Computed values

| compound | symmetry | case | theory | surface energy [J m⁻²] |
|---|---|---|---|---|
| (112̄0) rhombohedral ordered ZnS₀.₂₅Se₀.₇₅ surface | R3m | 3.9 Å film | DFT-PBEsol | 0.3 |